DFT results

## La3BiSe2 in P-3m1, (10-10) facet, 7.6 Å slab
SCAN+rVV10 results
remark: doubtful: it includes the strain energy of another functional's geometry
surface energy: 1.10 J/m2

## YPt2In in P2_1/m, (010) facet, 6.5 Å slab
r2SCAN+SOC results
work function: 4.01 eV

## C15 YbPt2
rMS-RPBEl results
density of states within about 0.4 eV of the Fermi level: 0.589 states/eV per atom

## Cd2ZnTe3 in P1, As substituting for Te (site 6 of 6), 1 in 12
DFT (PBEsol) results
substitution energy: 1.28 eV

## YScTaNbO8 in P2
mBJ results
electron effective mass: 2.68 m_e

## B2 CoGa in Pm-3m, Pd substituting for Co, 1 in 16
DFT (PBEsol) results
density of states within about 0.4 eV of the Fermi level: 0.601 states/eV per atom
spin polarisation near the Fermi level: 10.03 %
net spin moment of the cell: 2.499 μB
largest spin moment on one atom: 0.207 μB

## Ba3Sr2Sb3 in P6_3/mcm, neutral vacant Sb site, supercell size: 32 atoms
DFT (PBEsol) results
density of states within about 0.4 eV of the Fermi level: 0.599 states/eV per atom

## MgCrIn5 in P4/mmm
DFT (r2SCAN) results
density of states within about 0.4 eV of the Fermi level: 0.409 states/eV per atom
largest spin moment on one atom: 3.694 μB

## AuGaSe2 in I-42m
WC results
hole mass (harmonic mean over directions): 0.565 m_e

## CsICl6 in R-3m
AM05 results
remark: doubtful
electron effective mass: 0.76 m_e

## Nb2Pt, (101) slab, thickness ~12 Å, Ta replacing the outermost Nb atoms
HSE12s results
theoretical band gap: 0.00 eV

## WAlO4 in Cmmm, (100) facet, 15.9 Å slab
SCAN+rVV10 results
theoretical band gap: 0.00 eV